The etch step CHF3(g) → CHF2 (on 1 Rh) + F (on 1 Rh) (CHF3 breaking its C-F bond) on adsorbate-free Rh(111) (in-plane supercell area: 0.99 nm2) was studied in rev-vdW-DF2//r2SCAN+rVV10 (remark: not checked against measurements; its electronic state is in doubt; r2SCAN+rVV10's magnetism here may be an artefact), where its adsorption energy before reaction (negative if bound) equals -0.16 eV and its reaction energy (from the separated reactants to the product) equals -0.11 eV.
The etch step (*Si)SiF3 + HF(g) → *SiH + SiF4(g) (HF breaking the last Si-Si back bond; once the site has reacted with 2 HF) on Si(110), with one H on each top Si atom (1.25 nm² cell) was studied in HSE06-D3(BJ)//r2SCAN+rVV10 with a ωB97M-V cluster correction (remark: not checked against measurements), where its adsorption energy before reaction (negative if bound) equals -0.18 eV.
The etch step (*N)Si(OH)3 + HCOOH(g) → *NH + Si(OCHO)(OH)3(g) (HCOOH breaking the last Si-N back bond; once the site has reacted with 2 H2O) on NH2/NH-terminated β-Si3N4(0001) (6.0 and 6.0 nm⁻², respectively) (in-plane supercell area: 1.50 nm2) was studied in rev-vdW-DF2//r2SCAN+rVV10 (remark: not checked against measurements), where its adsorption energy before reaction (negative if bound) equals -0.86 eV, its reaction energy (from the separated reactants to the separated products) equals 0.01 eV, its reaction energy (from the separated reactants to the adsorbed products, before desorption) equals -1.13 eV and its desorption energy of the gaseous product equals 1.14 eV.
Within HSE06-D3(BJ)//r2SCAN+rVV10 with a ωB97M-V cluster correction, the reaction B(CH3)3(g) → B(CH3)2* + CH3* (dissociative adsorption) at the two atoms of one dimer (bare Ge and bare Ge) on otherwise H-saturated Ge(001)(2×1) (2.56 nm² simulation cell) (remark: not checked against measurements) is found to have an adsorption energy before reaction (negative if bound) of -0.50 eV and a reaction energy (from the separated reactants to the product) of -1.47 eV.
The etch step (*O)3SiF + HCOOH(g) → (*O)2SiF(OCHO) + *OH (HCOOH breaking the Si-O back bond) on α-cristobalite SiO2(101) with 4.9 single silanols per nm² (1.63 nm² cell) was studied in HSE06-D3(BJ)//r2SCAN+rVV10 (remark: not checked against measurements), where its adsorption energy before reaction (negative if bound) equals -0.69 eV, its reaction energy (from the separated reactants to the product) equals 0.68 eV and its reaction energy (from the separated reactants to the product, at the best site found) equals -0.02 eV.
The reaction C2H2(g) → C2H2* (addition to dangling bonds; one C atom bonds to each site) at two top atoms that surface each other across a trough (bare Ge and bare Ge) on otherwise hydrogen-terminated Si(110) surface (1.25 nm² simulation cell) was studied in r2SCAN+rVV10 (remark: not checked against measurements), where its adsorption energy before reaction (negative if bound) equals -0.15 eV and its reaction energy (from the separated reactants to the product) equals -2.22 eV.
Within RPBE//r2SCAN+rVV10, the etch step Cl2(g) → Cl (on 1 Hf and 1 O) + Cl (on 2 Hf) (Cl2 breaking its Cl-Cl bond) on uncovered monoclinic HfO2 (001) (in-plane supercell area: 1.06 nm2) (remark: not checked against measurements; the surface is metastable, as it has a lower form) is found to have an adsorption energy before reaction (negative if bound) of -0.11 eV and a reaction energy (from the separated reactants to the product) of -0.59 eV.
Within rev-vdW-DF2//r2SCAN+rVV10, the ligand transfer F* + TiCl4 → Cl* + TiFCl3, which hands Cl to a top Al atom (originally bonded to 3 O and 3 F) on fluorine-passivated α-Al2O3(0001) with 15.3 fluorine atoms per nm² (in-plane supercell area: 1.37 nm2) (remark: not checked against measurements) is found to have an adsorption energy before reaction (negative if bound) of -0.28 eV and a reaction energy (from the separated reactants to the separated products, in the surface's lowest form found) of 0.90 eV.
Within rev-vdW-DF2//r2SCAN+rVV10, the etch step (*C)3SiH + HF(g) → (*C)3SiF + H2(g) (HF replacing H) on SiC (4H polytype, (0001) surface, each top Si singly H-terminated) (lateral cell size: 0.98 nm²) (remark: not checked against measurements; on the hexagonally stacked one of this polytype's two terraces) is found to have an adsorption energy before reaction (negative if bound) of -0.11 eV, a reaction energy (from the separated reactants to the separated products) of -1.28 eV, a reaction energy (from the separated reactants to the adsorbed products, before desorption) of -1.32 eV and a desorption energy of the gaseous product of 0.04 eV.
Within RPBE//r2SCAN+rVV10, the reaction PH3(g) + H* → PH2* + H2(g) (exchange with a surface group; the molecule's H atom bonds to the surface group's H atom, and the rest of the molecule stays on the surface) at a surface P atom on H:GaP(001)-2×2 (1 H atom per dimer, A_cell = 1.18 nm²) (remark: not checked against measurements) is found to have an adsorption energy before reaction (negative if bound) of 0.17 eV, a reaction energy (from the separated reactants to the separated products) of 0.58 eV, a reaction energy (from the separated reactants to the adsorbed products, before desorption) of 0.58 eV and a desorption energy of the gaseous product of 0.00 eV.